1. La2NS (Fd-3m): r²SCAN magnetic moment 0.00 μB/atom